{"formula": "Pt-for-Mo substitution in a freestanding 2H-phase MoS₂ monolayer", "xc": "r²SCAN+rVV10", "most stable charge state for E_F at midgap [e]": 0.00}
{"formula": "N on Se's site beside a vacancy of Se across the layer in free-standing monolayer 2H-WSe2", "xc": "rev-vdW-DF2", "most stable charge state for E_F at midgap [e]": 0.00}